Calculated properties

[r²SCAN+rVV10] NaCl5 [#8]: distance to the convex hull = 76 meV per atom, crystal binding energy relative to isolated atoms = 2.06 eV atom⁻¹, theoretical density = 2.09 g/cm3